Computed values

Crystal  Space group  Case  Theory  Remark  E_vac − E_CBM [eV]  measured
CoTeBr  C2/m, no. 12  free-standing 2D crystal, 1 layer  optPBE-vdW  -  4.56  -
Ca₂PtO₄(100)  Pbam, no. 55  14.3 Å film  PBEsol  -  3.69  -
In₃Ga₃SSe₅  -  free-standing 2D crystal  r²SCAN  doubtful  4.12  -
Ca₂Pb(100)  Pnma, no. 62  18.4 Å film  r²SCAN  -  2.19  -
ordered Mg₀.₂₅Zn₀.₇₅S(010)  Cm, no. 8  5.8 Å film  HISS  -  2.80  -
KHS(112̄0)  R3m, no. 160  7.4 Å film  HISS  -  1.38  -
Sc₂In₂GaN₅(010)  Immm, no. 71  9.1 Å film  optB88-vdW  -  3.72  -
Ga3NP2  Imm2  (010) surface, 21.9 Å film  r2SCAN+rVV10  -  4.81  -
V₃Se₄(110)  C2/m, no. 12  6.4 Å film  r²SCAN  not the ground state  4.82  -
Cs₂VOF₅(100)  I4mm, no. 107  6.2 Å film  HSE06  -  4.03  -
MgZn₂O₃(010)  Cc, no. 9  14.5 Å film  r²SCAN  -  3.58  -
ordered CdS₀.₄Te₀.₆(100)  Imm2, no. 44  4.4 Å film  GAM  -  3.51  -
PbBrI  Pnma  (110) surface, 10.0 Å film  r²SCAN  -  3.27  -
InGaAl₂O₆(001)  C2/c, no. 15  5.2 Å film  r²SCAN  -  4.95  -
CdInAsS  R3m  (11-20) surface, 6.3 Å film  r²SCAN  -  4.06  -
ZnTiO₃(010)  Cmc2₁, no. 36  13.7 Å film  r2SCAN+rVV10  -  3.79  -
InGa₄NAs₄(010)  Cm, no. 8  7.8 Å film  optB88-vdW  -  4.19  -
ordered Cd₀.₄Hg₀.₆Te(100)  Imm2, no. 44  6.9 Å film  PBEsol+D3  -  3.74  -
Gd2S3-type Y2O3  Pnma  (001) surface, 6.4 Å film  HSEsol  -  3.42  Y2O3 (Ia-3): electron affinity 1.84 eV
K₄AgCl₅(100)  I4, no. 79  14.3 Å film  r2SCAN+D4  -  1.85  -
Tl₂ZnF₄(100)  I4/mmm, no. 139  8.2 Å film  LDA  -  2.80  -
CuBiS₂(100)  Fdd2, no. 43  7.6 Å film  r2SCAN+D4  -  3.26  -
RhBr3  -  Te substituting for Br in a sheet, 1 in 24  r²SCAN  doubtful  5.32  -
Rb₂TeCl₂Br₄(101)  I4/m, no. 87  12.2 Å film  HSEsol+SOC  -  3.80  -
anti-CdCl2-type Cs2O  R-3m  (11-20) surface, 12.4 Å film  r²SCAN  -  0.99  Cs2O (R-3m): electron affinity 0.6 eV (approximate)
SnPtS₂Se₂  C2/m, no. 12  free-standing 2D crystal, 2 layers  rSCAN  -  5.05  -
ThNI  -  free-standing 2D crystal  HSE06  -  2.71  -
ScZrTaO₆(100)  P4₂nm, no. 102  4.8 Å film  HSE06  -  3.28  -
Sn₂ZnO₃  Pmmn, no. 59  free-standing 2D crystal, 1 layer  optB86b-vdW  -  2.75  -
SnGeBi₄Te₈  -  Bi-site Sb (site 1 of 2) in a sheet, 12.5% Sb  N12-SX  -  3.96  -
InAl₃As₃Sb(112̄0)  R3m, no. 160  8.4 Å film  PBEsol  -  4.20  -
Pb₃S₂Se(100)  Immm, no. 71  4.2 Å film  HSE06  -  2.86  -